{"compound": "tetragonal SiGe", "space_group": "No. 119", "system": "(100) surface, 7.9 Å thick hydrogen-passivated film", "method": "PBEsol", "slab thickness between the outermost non-H nuclei [angstrom]": 5.896, "shortest distance between non-H atoms [angstrom]": 2.349}